First-principles data

Task: estimate the transition-state theory on rev-vdW-DF2//r2SCAN+rVV10 result for the reaction In-O-H* + SiCl4 → In-O-SiCl3* + HCl (next cycle's ligand exchange; following O-H* + InMe3 → O-InMe2* + CH4 and then O-InMe2* + H2O → O-InMe(OH)* + CH4 and then O-InMe(OH)* + H2O → O-In(OH)2* + CH4; the grafted In is bonded to one O and one OH of the surface) on (101) surface of α-cristobalite SiO2 with 4.9 Q³ silanols per nm² (A_cell = 1.63 nm²) (remark: r2SCAN+rVV10 missed its lab check on barriers; a lower path may exist; other bonds change too; the starting surface has a lower form).
Answer: lg k, k in s⁻¹, for barrier crossing from an intermediate at 300 °C 3.9 and lg k, k in s⁻¹, for barrier crossing from an intermediate at 400 °C 5.1

Task: estimate the HSE result for P on Si's site next to a vacancy of Zr in ZrSiO4 [I41/amd] (charge 0, spin 1/2, about C1 symmetry, nucleus: Zr with 8 O at 2.12 to 2.28 Å, 4.22 Å from the atom with the most spin) (remark: this charge is never the stable one; the isotropic part is numerically unsure by about 3 MHz; the isotropic part lacks core polarization).
Answer: zirconium-91 principal hyperfine coupling (smallest in magnitude) 0.53 MHz, ⁹¹Zr principal hyperfine coupling constant of intermediate magnitude 0.83 MHz and largest-magnitude principal value of the ⁹¹Zr hyperfine tensor 1.10 MHz

Task: estimate the harmonic transition-state theory on rev-vdW-DF2 result for the reaction Ir(cod)(Cp)* → Ir(cyclo[CCH2CH2CHCHCH2CH2CH])(Cp)* + H* on Ir(211) precovered with 7.7 NH per nm² (1.82 nm² cell, cod: 1,5-cyclooctadiene) (remark: this method missed its lab check on clean surfaces' barriers; any barrier to entering the layer is left out; may be too fast, as any rise to the separated fragments isn't counted).
Answer: log10 γ (reaction probability per gas-phase collision with the surface, no blocking by the layer, 300 °C) -4.5

Task: estimate the rev-vdW-DF2 result for the C54-TiSi2(111) surface step SiH3Cl(a) → SiH2Cl(a) + H(a) (Si-terminated, 10.3 CH3/nm² preadsorbed) (slab cell with a surface area of 1.36 nm²) (remark: the layer has a lower arrangement that the search missed; the surface itself rearranges; counts from the reactant's rearranged layer; the top may be too high, as its layer is in a higher form than the reactant's; may include a further rebuilding of the surface; the barrier may be too low, as DFT didn't follow the whole path).
Answer: TS Si···H distance (bond cleavage) 2.15 Å, magnitude of the imaginary frequency at the transition state in the rigid-slab approximation 26 cm⁻¹, net adsorbate charge at the transition state from Bader analysis -0.84 e and ZPE correction to Ea,fwd -0.02 eV

Task: estimate the B3LYP-D4/C-PCM result for the first transition state in the aqueous cleavage of the Si-O bond of Si(OH)3-OH by water (4 further explicit waters, in pure water, associative path; at this point: Si-O forms and H transfer).
Answer: length of the Si–O bond to the leaving group 1.693 Å, imaginary frequency magnitude 326 cm⁻¹, incipient Si–O bond length 1.865 Å and entering group–reaction centre–leaving group angle 87 °

Q: What does PBEsol on HSE06 geometries give for a Ti-for-Zr substitution in monoclinic ZrO2 (charge -1, spin 1/2, about C1 symmetry, nucleus: Zr with 7 O at 2.06 to 2.29 Å, 3.43 Å from the atom with the most spin) (remark: hardly checked against measurements for such a metal; the isotropic part lacks core polarization)?
A: The anisotropic component (A∥ − A_iso)/2 of the ⁹¹Zr hyperfine tensor is -0.37 MHz.

Task: estimate the PBEsol (partly with r2SCAN force constants) + T-matrix and Boltzmann transport result for an interstitial Au atom in zinc-blende GeSi (ordered host, 1×10²⁰ defects per cm³ in charge state +1, excluding free-carrier scattering) (remark: the same calculation in r2SCAN missed its lab check on dopants that give free carriers; the real, disordered material conducts heat much less well; rough, as an atom is too loosely held to be harmonic).
Answer: mean phonon relaxation rate due to defect scattering at 0.5 THz 0.24 ns⁻¹, mean phonon relaxation rate due to defect scattering at 1 THz 2.8 ns⁻¹, mean phonon relaxation rate due to defect scattering at 1.5 THz 98 ns⁻¹, mean phonon relaxation rate due to defect scattering at 2 THz 130 ns⁻¹, mean phonon relaxation rate due to defect scattering at 3 THz 88 ns⁻¹ and mean phonon relaxation rate due to defect scattering at 4 THz 98 ns⁻¹

Task: estimate the r2SCAN + Landauer transport result for the Ag-doped (10-13)[1-210] symmetric tilt grain boundary in hcp Ru (on Ru sites, solute coverage 1.5 atoms/nm²) (remark: this method missed its lab check on pure metals' clean boundaries; may not be converged).
Answer: solute contribution to the specific grain boundary resistance 0.079 fΩ m², resistance-area product 0.397 fΩ m², mean electron reflection probability 41.2 % and Landauer conductance per unit area 1.036 ×10¹⁵ S/m²

Task: estimate the DD-PBE0 on HSE06 geometries result for an Ir-for-Ti substitution in rutile TiO2 [P4_2/mnm] (charge +3, spin 1, about D2h symmetry, nucleus: O with 3 Ti at 1.93 to 2.01 Å, 3.5 Å from the atom with the most spin, mean of 4 alike) (remark: the ground state is unsure; the sign means little, as η is near 1).
Answer: quadrupolar coupling constant χ of oxygen-17 -1.29 MHz

Q: What does HSE give for Ti on Si's site next to interstitial F in 4H-SiC [P63mc] (in its lowest form at each charge) (remark: not checked against measurements)?
A: The lowest diagonal component of the elastic dipole tensor in its principal axes, for charge state -1 and a Fermi level at the valence band edge (positive if it swells the crystal) is 18.4 eV, the intermediate principal value of the elastic dipole tensor (positive = expansive) for charge state -1, Fermi level at the VBM is 19.5 eV and the largest principal value of the elastic dipole tensor in charge state -1 with the Fermi level at the VBM (positive for lattice expansion) is 22.5 eV.

Task: estimate the r2SCAN+rVV10 result for one H2O molecule in Nb2O5 (amorphous) (lowest-energy interstitial site of one cell, centre 2.4 Å from the nearest pristine host atom, shortest contact with the host H···O 1.64 Å, static configuration) (remark: a learned potential made the glass; for the intact gas, which may also react with the glass).
Answer: guest harm. vib. freq. (highest, glass fixed) 3330 cm⁻¹, 2nd highest harmonic frequency of the guest (host atoms fixed) 3200 cm⁻¹, 3rd highest guest harmonic frequency in the frozen-host approximation 1560 cm⁻¹, guest harm. vib. freq. (4th highest, glass fixed) 810 cm⁻¹, guest harm. vib. freq. (5th highest, glass fixed) 690 cm⁻¹ and guest harm. vib. freq. (6th highest, glass fixed) 640 cm⁻¹

Task: estimate the DD-RSH-CAM result for Sn on Se's site in MgZn7Se8 [F-43m] (an ordered alloy, on the 16e site with 4 Zn neighbours at a mean 2.47 Å).
Answer: dNN(Sn–Zn) at q = -1 2.51 Å, Δr(Sn) from the lattice site, q = -1 0.08 Å, dNN(Sn–Zn) at q = -2 2.48 Å and Δr(Sn) from the lattice site, q = -2 0.03 Å

Q: What does one-shot HSE06 on r2SCAN+rVV10 orbitals and geometries give for a self-standing CeO2(111) film of 5 cationic layers derived from the bulk Fm-3m fluorite structure (with 3 adsorbed NH3 per face in a 51 Å² surface unit cell) (remark: not checked against measurements)?
A: The surface energy γ (mean of both faces, relative to the crystal and free NH3 at 0 K) is 0.45 J/m^2, the ΔE relative to bulk Fm-3m fluorite and free NH3 (0 K) is 141.7 meV per cation and the total-energy change on adsorption per NH3 added to the pristine slab (negative if stabilizing) is -0.380 eV.

Q: What does HSE06 on r2SCAN geometries give for an O atom (bonded to 3 In at 2.09 to 2.19 Å) (the lower in coupling of 2 such) in amorphous indium zinc oxide with an atomic In:Zn ratio of 5:1 (melt-quench model no. 7, without defects) (remark: such values missed their lab check; a learned potential made the glass)?
A: The electric quadrupole coupling constant C_Q of the O-17 nucleus is -2.80 MHz.

Task: estimate the r2SCAN ΔSCF on r2SCAN+rVV10 geometries result for a Cl atom (bonded to Mo; one of 2 alike) of intact adsorbed MoO2Cl2 on amorphous HfO2 with 6.7 F atoms/nm² (θ = 0.84 nm⁻²) (remark: not checked against measurements; one small patch, and a learned potential made the glass; the surface is metastable, as it has a lower form; at best metastable, as a reacted form is lower).
Answer: ΔBE_initial(Cl 2p3/2) vs. Cl bonded to Mo in MoO2Cl2(g) 0.83 eV

Q: What does r2SCAN+rVV10 give for a top Hf atom (originally bonded to 6 F; already out on the surface, 6.3 Å from its lattice site) carrying 2 acnac (the surface has 2 F fewer; acnac = 4-iminopent-2-en-2-olate) on fluorine-terminated m-HfO2(-111) with a F surface density of 18.3 nm⁻² (with surface reconstruction, 1.31 nm² surface cell) (remark: the surface has many rebuilt forms, and lower ones may exist; the surface is metastable, as it has a lower form)?
A: The QTAIM charge of the Hf atom is 2.74 e, the total ligand charge from Bader analysis is -1.02 e, the outward displacement of the Hf atom is -0.26 Å, the shortest surface bond of the Hf atom is 2.18 Å and the remaining back-bond count of the Hf atom to the surface is 3.

Task: estimate the GGA-PBEsol result for aluminum-doped tetragonal ZrO2 (space group P42/nmc) with Al on 12.5% of its cation sites and compensating vacancies on 3.12% of its O sites (epitaxially strained to the (111) plane of the polar phase at 0% biaxial strain, in its own lowest-energy orientation, single Zr28Al4O62 SQS) (remark: the same calculation in r2SCAN+rVV10 missed its lab check; the polar phase is strongly distorted; the tetragonal cell is distorted, and is tetragonal only on average).
Answer: relative energy with respect to the ferroelectric Pca2_1 film -28.4 meV per formula unit

Task: estimate the r2SCAN+rVV10 result for one Cl atom on free-standing graphene with a two-atom vacancy (at the maximum of the minimum-energy path through the sheet) (remark: bonds of the sheet break open).
Answer: harmonic frequency of the adsorbate's highest mode (frozen substrate) 466 cm⁻¹ and 2nd highest harmonic vibrational frequency of the guest (sheet fixed) 382 cm⁻¹

Task: estimate the r2SCAN-D4//ωB97X-D3(BJ) result for the gas-phase silylation Co(tmeda)Cl2 + SiH2Cl2 → Co(SiHCl2)(tmeda)Cl + HCl (tmeda: tetramethylethylenediamine) (remark: not checked against measurements).
Answer: 298 K reaction enthalpy 104.5 kJ mol⁻¹

Q: What does r²SCAN give for cleavage through a sheet of Ta on Rh sites in the (111) plane of cubic Rh [Fm-3m] (Ta areal density 4.0 nm⁻², i.e. 1 per 4 in-plane primitive cells, uncharged cell, interlayer spacing 2.19 Å at the cut) (remark: r2SCAN probably overstates the clean faces' magnetism)?
A: The decohesion stress at 2.2 Å opening without atomic relaxation is 5.59 GPa.

Q: What does binary-encounter-Bethe (BEB) theory on Hartree-Fock orbitals with an ωB97M-V threshold give for gaseous iPrCp (name: isopropylcyclopentadienyl radical) (remark: not checked against measurements; its ionization threshold is unsure)?
A: The Maxwellian electron-impact ionization rate coefficient at Te = 2 eV is 7.1e-16 m³/s.

Q: What does r²SCAN give for an α-In2Se3-type monolayer of In2S2Se (S-In-Se-In-S from the bottom) (in a form with sixfold metals and the middle anion off-centre, on the polar form's lattice) (remark: not checked against measurements)?
A: The total-energy difference E − E(polar) is -25.43 meV per 5-atom cell.

Q: What does HSE give for an Al vacancy near the pseudomorphic Al0.25Ga0.75N/GaN(0001) interface (1.6 Å into Al0.25Ga0.75N from interface 1, Ga-face (0001) GaN against Al0.25Ga0.75N, site bonded to 4 N) (remark: one site in one model)?
A: The total spin magnetization in charge state -2 is 1 μB, the nearest N–N spacing across the vacancy for q = -2 is 3.48 Å and the peak single-atom spin from Hirshfeld population analysis, on N, in the -2 charge state is 0.75 μB.

Task: estimate the r2SCAN+rVV10 result for Sr-doped antipolar orthorhombic Pbca Hf0.5Zr0.5O2 with 3.12% Sr on the cation sites and 1.56% charge-compensating O vacancies on the O sites (epitaxially strained to the (111) plane of the polar phase at -3% biaxial strain, in its own lowest-energy orientation, single Zr16Hf15SrO63 SQS) (remark: not checked against measurements).
Answer: relative energy with respect to the ferroelectric Pca2_1 film -30.6 meV per formula unit